DFT results

compound & symmetry & functional & result \\
\hline
VAuCl$_{6}$ & R$\bar{3}$ & r²SCAN+U+rVV10 & mean atomic volume 25.6 Å³ per atom \\
VSI & P21/m & r²SCAN+rVV10 & bulk modulus B$_{0}$ 29 GPa \\
NiY$_{2}$S$_{5}$ & P2$_{1}$/m & r²SCAN+rVV10 & mass density 4.30 g/cc; cohesive energy 5.12 eV/atom \\
HfRhAg$_{3}$O$_{5}$ & Cc & DFT (r2SCAN) & mass density 8.14 g/cc; E$_{compound}$ − E$_{competing}$ phases 46 meV atom⁻¹; cohesive energy 4.89 eV/atom \\
AlYSr$_{2}$O$_{5}$ & P2$_{1}$/c & r²SCAN+rVV10 & calculated smallest direct gap 4.37 eV \\
La$_{3}$SrSbSe$_{4}$ & R3 & r²SCAN+rVV10 & magnetic moment per atom 0.00 μB/atom \\
TiCa$_{2}$Se$_{4}$ & P2/c & DFT (r2SCAN) & magnetic moment per atom 0.00 μB/atom \\
SiAs$_{2}$S$_{5}$ & P$\bar{4}$2$_{1}$m & r²SCAN+rVV10 & mean atomic volume 26.9 Å³ per atom \\